Computed values

BEEF-vdW gives the (100) surface of lanthanum zinc silicide LaZn<sub>3</sub>Si (#107) (slab thickness = 4.2 Å) a work function of 3.82 eV.
hybrid DFT (HSE06) predicts that the (001) surface of intermetallic Ba<sub>2</sub>PdGa<sub>2</sub> (#12) (slab thickness = 10.6 Å) has a work function of 2.42 eV.
DFT (r2SCAN) gives the (100) surface of HfGeSe (P4/nmm) (3.7 Å film) (remark: doubtful) a work function of 4.48 eV.
vdW-DF-cx gives the (010) surface of intermetallic Nb<sub>3</sub>MoRu (#63) (slab thickness = 16.1 Å) a work function of 3.39 eV.
hybrid DFT (HSE06) gives the (101) surface of intermetallic MnFe<sub>2</sub>Ni<sub>3</sub> (#123) (slab thickness = 4.8 Å) a work function of 4.18 eV.
hybrid DFT (HSE06) gives the (100) surface of intermetallic Ag<sub>5</sub>Al<sub>3</sub> (#12) (slab thickness = 4.6 Å) (remark: doubtful) a work function of 4.19 eV.
DFT (r2SCAN) gives the (100) surface of Nb3AsP2 (Fdd2) (7.1 Å film) a work function of 3.89 eV.
MS0 gives the (11-20) surface of LaSc2NO2 (P-3m1) (9.7 Å film) a work function of 2.47 eV.
DFT (r2SCAN) predicts that the (11-20) surface of magnesium zirconium nitride MgZr<sub>2</sub>N (#160) (slab thickness = 8.2 Å) has a work function of 3.14 eV.
DFT (PBEsol) gives the (001) surface of intermetallic CuIn<sub>4</sub> (#125) (slab thickness = 11.5 Å) a work function of 3.91 eV.
DFT (PBEsol) predicts that the (11-20) surface of Pt3Ni5 (R3m) (5.3 Å film) has a work function of 5.01 eV.
DFT (r2SCAN) gives the (010) surface of AlGaAsSb (#8) (slab thickness = 8.0 Å) a work function of 4.68 eV.
SCAN+rVV10 gives the (110) surface of CaIr2Sn2 (P4/nmm) (4.4 Å film) a work function of 3.93 eV.
SOGGA predicts that the (100) surface of nickel tantalum oxide NiTaO<sub>4</sub> (#109) (slab thickness = 9.8 Å) has a work function of 6.71 eV.
r2SCAN+D3(BJ)-ATM gives a neutral Se vacancy (next to 1 Sn and 2 Ti) in a sheet of titanium tin platinum selenide TiSn<sub>2</sub>Pt<sub>2</sub>Se<sub>10</sub> (cell size N<sub>atoms</sub> = 30) a work function of 4.91 eV.
BLYP gives the (001) surface of LaZrCu (Cmcm) (9.9 Å film) a work function of 2.26 eV.
rev-vdW-DF2 gives the (001) surface of magnesium scandium selenide Mg<sub>4</sub>ScSe<sub>5</sub> (#139) (slab thickness = 13.7 Å) a work function of 3.51 eV.
DFT (r2SCAN) predicts that the (100) surface of Sc<sub>3</sub>Se<sub>2</sub>S (#71) (slab thickness = 7.5 Å) has a work function of 3.14 eV.
DFT (r2SCAN) predicts that the (110) surface of ScIrCoSn (F-43m) (8.9 Å film) has a work function of 4.03 eV.
DFT (r2SCAN) gives the (100) surface of InAlAsSb (Pmmn) (12.5 Å film) (remark: doubtful) a work function of 4.18 eV.
DFT (r2SCAN) gives the (11-20) surface of zirconium nickel germanide ZrNiGe (#186) (slab thickness = 4.1 Å) a work function of 4.40 eV.
r2SCAN+D3(BJ) gives the (101) surface of Sn<sub>4</sub>SbAs<sub>2</sub> (#121) (slab thickness = 5.2 Å) a work function of 4.60 eV.
hybrid DFT (HSE06) predicts that the (100) surface of intermetallic Nb<sub>2</sub>Fe (#140) (slab thickness = 12.0 Å) has a work function of 3.06 eV.
DFT (r2SCAN) predicts that a (100)-oriented film of scandium titanium arsenide Sc<sub>4</sub>TiAs<sub>5</sub> (approximately 8 Å thick, {310} in cubic notation, with magnesium replacing the outermost scandium) has a work function of 4.78 eV.
DFT (r2SCAN) predicts that the (010) surface of Sc<sub>3</sub>GeTe<sub>2</sub> (#15) (slab thickness = 18.1 Å) has a work function of 3.58 eV.
DFT (r2SCAN) predicts that the (11-20) surface of palladium nickel germanide Pd<sub>2</sub>NiGe<sub>4</sub> (#166) (slab thickness = 7.7 Å) has a work function of 4.68 eV.
DFT (LDA) predicts that the (010) surface of Mg2Si (Pnma) (8.3 Å film) has a work function of 3.88 eV.
HISS gives the (100) surface of intermetallic SrPdZnGa<sub>2</sub> (#119) (slab thickness = 4.4 Å) a work function of 3.34 eV.
N12 predicts that a (101) film of Ca5Ag4Zn (about 7 Å thick ({510} on the underlying cubic axes)) has a work function of 3.01 eV.
WC gives the (110) surface of intermetallic FePd<sub>2</sub>Zn (#123) (slab thickness = 7.8 Å) a work function of 4.44 eV.
DFT (PBEsol) gives the (101) surface of Ta4WMn5 (P4/mmm) (11.8 Å film) a work function of 4.13 eV.
DFT (r2SCAN) gives the (110) surface of intermetallic YTi<sub>2</sub>Ru<sub>3</sub> (#123) (slab thickness = 4.4 Å) a work function of 3.99 eV.